Simulation summary

We ran RPA@r2SCAN on delafossite AgAlO2 (R-3m) and found that its heat of formation is -2.2 eV/atom.
When SbYZr (P4/nmm) is calculated with SevenNet-0 (machine-learned potential), the average volume per atom is 26 Å^3/atom.